- Ca3AlP3 (space group P-1, no. 2): r2SCAN+rVV10 mean Bader basin volume (Ca) 15.2 Å³, mean Bader basin volume (Al) 6.7 Å³, mean Bader basin volume (P) 40.8 Å³
- Y5Sn (space group Cmmm, no. 65): r2SCAN electrons outside the atoms per formula unit 0.47
- La6Sb5Te (space group C2/m): r2SCAN+rVV10 computed band gap 0.00 eV
- Li2Ba2TcO6 (space group R-3m, no. 166): r2SCAN formation energy -2.31 eV/atom
- Y7FeI12 (space group R-3, no. 148): r2SCAN+rVV10 elastic constant (C11) 43.1 GPa, elastic constant (C12) 12.5 GPa, elastic constant (C13) 11.3 GPa, elastic constant (C33) 40.0 GPa, elastic constant (C44) 13.5 GPa, elastic constant (C14) 2.4 GPa
- SrCaPd4In2 (space group P-6m2, no. 187): r2SCAN states at the Fermi level per eV per atom of its element (Sr 4d) 0.37, states at the Fermi level per eV per atom of its element (Ca 3d) 0.25, states at the Fermi level per eV per atom of its element (Pd 4d) 0.17, states at the Fermi level per eV per atom of its element (In 5s) 0.065, states at the Fermi level per eV per atom of its element (In 5p) 0.58
- Ba4PdPt3 (space group Pmm2): r2SCAN interband ε2 (0.5 eV) 26, interband ε2 (0.75 eV) 17, interband ε2 (1 eV) 16, interband ε2 (1.25 eV) 18, interband ε2 (1.5 eV) 16, interband ε2 (2 eV) 12
- Li2AgAuI4 (space group I-42m, no. 121): r2SCAN+rVV10 field gradient Vzz (I) 19.1 ×10²¹ V/m², field gradient's asymmetry (I) 0.67, quadrupole coupling size (I) 317 MHz, highest NQR line (I) 88.6 MHz